[HSE] Ag2CdSnS2Se2 (space group C2), neutral Sn interstitial, 32-atom cell: calculated widest gap near the Fermi level = 1.034 eV, calculated gap between filled and empty levels = 1.034 eV
[HSE] Cs2CdS2 (space group Ibam): calculated widest gap near the Fermi level = 3.267 eV, calculated gap between filled and empty levels = 3.267 eV
[HSE] Cu2HgSnTe4 (space group I-42m), Se substituting for Te, 1 in 16: calculated widest gap near the Fermi level = 0.415 eV, calculated gap between filled and empty levels = 0.415 eV
[DFT-LDA] Sc3InAl2N6 (space group Pm): calculated widest gap near the Fermi level = 1.183 eV, calculated gap between filled and empty levels = 1.183 eV
[B1WC] Al2O3 (space group Pbcn), Cd substituting for Al, 1 in 16: calculated widest gap near the Fermi level = 5.128 eV, calculated gap between filled and empty levels = 0.893 eV, net spin moment of the cell = 1 μB, largest spin moment on one atom = 0.220 μB; vs measured: undoped Al2O3 (α, R-3c): band gap = 8.8 eV (300 K)
[r²SCAN] HfCrFeAl (space group F-43m), neutral Al-on-Hf antisite, 32-atom cell (remark: doubtful): calculated widest gap near the Fermi level = 0.600 eV, calculated gap between filled and empty levels = 0.000 eV
[GGA-PBEsol] H2InPO5 (space group P-1), neutral oxygen vacancy defect (site 4 of 5), simulation box of 36 atoms: calculated widest gap near the Fermi level = 3.626 eV, calculated gap between filled and empty levels = 3.626 eV
[mBJ] ZrSHCl (space group R3m), neutral zirconium vacancy defect, simulation box of 28 atoms: calculated widest gap near the Fermi level = 2.543 eV, calculated gap between filled and empty levels = 0.000 eV